First-principles data

tetragonal Hf₂Pd₂AlSb (I4̄2d, #122) by DFT-r2SCAN → max. polar LO freq. 283 cm-1
Cs3SbS4 (Pnma) by r2SCAN and r2SCAN+rVV10 → max. polar LO freq. 400 cm-1